DFT results

Task: estimate the GGA-PBEsol result for bromine incorporated on the iodine sublattice (BrI) in a sheet of AcFI$_{2}$ (1 of 18 replaced).
Answer: electron affinity (EA) 3.29 eV

Task: estimate the LDA result for a (010)-oriented monoclinic Ga$_{3}$AlN$_{2}$As$_{2}$ surface (Cm, no. 8) (8.9-Å-thick slab).
Answer: electron affinity (EA) 4.49 eV

Q: What does HSEsol give for a (100)-oriented orthorhombic MgNiO$_{3}$ surface (Pnma, no. 62) (7.7-Å-thick slab) (remark: doubtful: this k-mesh is coarse for a metal)?
A: The electron affinity (EA) is 6.26 eV.

Q: What does mBEEF give for a 2D form of monoclinic WMo$_{2}$SnS$_{8}$ (Pm, no. 6) (number of layers: 1)?
A: The electron affinity (EA) is 6.07 eV.

Task: estimate the vdW-DF3-opt2 result for a 2D form of rhombohedral SrTl$_{2}$O$_{2}$ (R-3m, no. 166) (number of layers: 1).
Answer: electron affinity (EA) 3.09 eV

Q: What does EV93 give for a (101)-oriented tetragonal Tl$_{2}$SeCl$_{2}$Br$_{4}$ surface (I4/m, no. 87) (5.8-Å-thick slab)?
A: The electron affinity (EA) is 4.06 eV.

Q: What does r²SCAN+D4 give for a (311)-oriented cubic calcium fluoride surface (Fm-3m, no. 225) (8.2-Å-thick slab)?
A: The electron affinity (EA) is 1.04 eV.

Q: What does HSE06 give for the (11-20) surface of Sr2BiI (R-3m) (9.7 Å film)?
A: The electron affinity (EA) is 2.65 eV.